Relaxed structures from a DFT study of these cases:
- interstitial N in PtAl2 (Fm-3m)
- a neutral Al vacancy in PtAl2 (Fm-3m)
- N trapped at a vacancy of Al in PtAl2 (Fm-3m); N next to 4 Al, one Pt atom moved from its own site to a site of Al
- a neutral Pt vacancy in PtAl2 (Fm-3m)
- N trapped at a vacancy of Pt in PtAl2 (Fm-3m)
- N migration by the interstitial mechanism in PtAl2 (Fm-3m)

They can include metastable forms, forms that only their symmetry keeps from distorting, and reference structures, such as a clean host or a free molecule. Many lattices were held, and may come from another functional. Learned potentials proposed many of the starting structures, and made any amorphous part.

A supercell (64 Al, 1 N and 32 Pt atoms), relaxed in r2SCAN:
97
Lattice="0 -11.8049 0 -11.8049 0 0 0 0 -11.8049" pbc="T T T"
Pt -8.854 -8.882 -11.798
Pt -11.708 -5.854 -11.708
Pt -6 -5.854 -11.708
Al -10.379 -10.417 -10.378
Al -7.329 -10.417 -10.379
Al -10.415 -7.462 -10.415
Al -7.293 -7.462 -10.415
Al -4.409 -10.32 -10.344
Al -1.494 -10.32 -10.344
Al -4.423 -7.375 -10.318
Al -1.48 -7.375 -10.318
Al -4.421 -4.429 -10.309
Al -1.482 -4.429 -10.309
Al -10.321 -1.488 -10.321
Al -7.387 -1.488 -10.322
Al -4.411 -1.487 -10.329
Al -1.493 -1.488 -10.329
Al -10.207 -4.394 -10.207
Al -7.501 -4.394 -10.207
Pt -8.854 -11.783 -8.854
Pt -2.952 -11.792 -8.854
Pt -11.798 -8.882 -8.854
Pt -5.91 -8.882 -8.854
Pt -8.854 -8.76 -8.854
Pt -2.952 -5.92 -8.854
N -8.855 -4.875 -8.856
Pt -5.895 -2.955 -8.854
Pt -0.009 -2.955 -8.854
Al -10.206 -4.394 -7.501
Al -7.502 -4.394 -7.502
Al -4.409 -10.32 -7.363
Al -1.494 -10.32 -7.363
Al -4.423 -7.376 -7.389
Al -1.48 -7.375 -7.389
Al -4.421 -4.429 -7.399
Al -1.483 -4.429 -7.399
Al -10.322 -1.488 -7.386
Al -7.387 -1.488 -7.386
Al -4.411 -1.488 -7.379
Al -1.493 -1.487 -7.379
Al -10.379 -10.417 -7.329
Al -7.329 -10.417 -7.329
Al -10.415 -7.462 -7.292
Al -7.293 -7.462 -7.293
Pt -11.708 -5.854 -6
Pt -6 -5.854 -6
Pt -8.854 -8.882 -5.909
Pt -2.951 -8.817 -5.885
Pt -8.854 -2.955 -5.895
Pt -2.952 -2.973 -5.891
Pt -5.881 -0.036 -5.881
Pt -0.022 -0.035 -5.881
Al -4.456 -7.319 -4.456
Al -1.447 -7.318 -4.455
Al -4.456 -4.46 -4.456
Al -1.447 -4.46 -4.456
Al -10.345 -10.32 -4.409
Al -7.363 -10.32 -4.409
Al -4.425 -10.312 -4.425
Al -1.478 -10.312 -4.425
Al -10.319 -7.375 -4.423
Al -7.389 -7.376 -4.423
Al -10.309 -4.429 -4.42
Al -7.399 -4.429 -4.421
Al -10.329 -1.488 -4.411
Al -7.379 -1.488 -4.411
Al -4.415 -1.492 -4.415
Al -1.488 -1.493 -4.415
Pt -8.854 -11.793 -2.951
Pt -2.951 -11.799 -2.951
Pt -5.885 -8.817 -2.951
Pt -0.018 -8.817 -2.951
Pt -8.854 -5.92 -2.952
Pt -2.951 -5.887 -2.951
Pt -5.891 -2.973 -2.952
Pt -0.012 -2.973 -2.951
Al -10.345 -10.32 -1.494
Al -7.364 -10.32 -1.494
Al -4.425 -10.312 -1.478
Al -1.478 -10.312 -1.477
Al -10.318 -7.375 -1.48
Al -7.389 -7.375 -1.48
Al -10.309 -4.429 -1.482
Al -7.399 -4.429 -1.483
Al -10.329 -1.488 -1.492
Al -7.379 -1.487 -1.492
Al -4.415 -1.492 -1.488
Al -1.488 -1.492 -1.488
Al -4.456 -7.318 -1.447
Al -1.447 -7.319 -1.447
Al -4.456 -4.46 -1.447
Al -1.447 -4.46 -1.447
Pt -2.951 -8.817 -0.018
Pt -8.854 -2.955 -0.008
Pt -2.951 -2.973 -0.012
Pt -5.881 -0.035 -0.022
Pt -0.021 -0.036 -0.021

A supercell (64 Al, 1 N and 32 Pt atoms), relaxed in r2SCAN:
97
Lattice="0 -11.8049 0 -11.8049 0 0 0 0 -11.8049" pbc="T T T"
Pt -2.908 -8.857 -11.785
Pt -2.945 -2.951 -11.779
Pt -5.899 -0.043 -11.785
Pt 0.001 -0.006 -11.778
Pt -11.723 -5.866 -11.739
Pt -8.826 -5.93 -11.727
Pt -8.889 -3.032 -11.739
Al -10.399 -7.536 -10.438
Al -7.246 -7.51 -10.442
Al -7.22 -4.357 -10.438
Al -10.306 -10.355 -10.327
Al -7.384 -10.366 -10.35
Al -4.411 -10.345 -10.34
Al -1.427 -10.298 -10.271
Al -4.39 -7.372 -10.35
Al -1.461 -7.351 -10.312
Al -4.401 -4.45 -10.327
Al -1.449 -4.433 -10.316
Al -10.323 -1.502 -10.316
Al -7.404 -1.489 -10.312
Al -4.458 -1.524 -10.271
Al -1.473 -1.478 -10.31
Al -10.098 -4.656 -9.877
Pt -8.85 -11.803 -8.863
Pt -5.915 -8.84 -8.872
Pt -2.953 -5.906 -8.862
Pt -11.775 -2.982 -8.856
Pt -11.702 -8.756 -8.793
Pt -5.999 -3.054 -8.793
Pt -2.95 -0.001 -8.847
N -9.333 -5.422 -8.208
Al -10.183 -7.06 -7.464
Al -7.695 -4.57 -7.463
Al -7.393 -10.357 -7.393
Al -10.319 -10.342 -7.381
Al -4.435 -10.321 -7.402
Al -1.451 -10.296 -7.402
Al -4.398 -7.363 -7.393
Al -1.457 -7.348 -7.36
Al -4.414 -4.437 -7.381
Al -1.506 -4.438 -7.384
Al -7.408 -1.494 -7.36
Al -4.46 -1.5 -7.402
Al -1.465 -1.486 -7.392
Al -10.318 -1.445 -7.384
Al -7.254 -7.501 -7.303
Al -10.47 -4.287 -7.164
Pt -8.895 -8.775 -5.983
Pt -5.981 -5.861 -5.983
Pt -2.95 -8.854 -5.918
Pt -0.04 -5.885 -5.851
Pt -8.87 -2.909 -5.85
Pt -2.952 -2.939 -5.91
Pt -5.902 -0.001 -5.918
Pt -0.013 0.001 -5.91
Al -7.428 -10.307 -4.478
Al -4.421 -10.334 -4.456
Al -4.449 -7.328 -4.478
Al -10.316 -10.307 -4.45
Al -1.482 -10.334 -4.435
Al -10.34 -7.355 -4.446
Al -7.405 -7.351 -4.441
Al -1.507 -7.39 -4.414
Al -10.324 -4.431 -4.37
Al -7.401 -4.416 -4.446
Al -4.448 -4.44 -4.45
Al -1.51 -4.4 -4.404
Al -4.421 -1.469 -4.435
Al -1.49 -1.461 -4.425
Al -10.356 -1.44 -4.404
Al -7.365 -1.444 -4.414
Pt -5.886 -8.87 -3.014
Pt -0.019 -8.862 -2.962
Pt -5.893 -2.932 -2.961
Pt -8.855 -11.802 -2.94
Pt -2.962 -11.794 -2.946
Pt -8.847 -5.908 -2.921
Pt -2.954 -5.901 -2.94
Pt -0.025 -2.926 -2.94
Al -10.365 -7.418 -1.553
Al -7.316 -7.44 -1.567
Al -7.338 -4.39 -1.553
Al -10.335 -10.352 -1.473
Al -7.344 -10.362 -1.488
Al -4.429 -10.326 -1.453
Al -1.47 -10.337 -1.457
Al -4.394 -7.412 -1.488
Al -10.372 -4.383 -1.518
Al -4.403 -4.422 -1.473
Al -4.419 -1.481 -1.457
Al -1.49 -1.461 -1.455
Al -1.449 -7.333 -1.431
Al -1.472 -4.443 -1.432
Al -10.313 -1.479 -1.432
Al -7.422 -1.502 -1.431
Pt -8.84 -8.868 -0.042
Pt -5.888 -5.916 -0.042
